{"formula": "Cu3Au-type Cu3Pt", "case": "lithium at the copper position, 1 in 24", "xc": "HISS", "density of states within about 0.4 eV of the Fermi level [states/eV per atom]": 0.227}
{"formula": "Pb4SeTe3", "sg": "R-3m", "xc": "GAM", "theoretical widest gap near the Fermi level [eV]": 0.652, "theoretical gap between filled and empty levels [eV]": 0.652}
{"formula": "CCr3", "sg": "Pnma, #62", "case": "(010) slab, 13.2 Å film", "xc": "HSE12s", "remark": "doubtful: it includes the strain energy of another functional's geometry", "surface energy [J/m2]": 3.69}
{"formula": "ZnAl3", "case": "(110) film, about 8 Å thick ({100} on the underlying cubic axes), with In for the outermost Al", "xc": "r²SCAN", "remark": "doubtful", "density of states within about 0.2 eV of the Fermi level [states/eV per atom]": 0.446}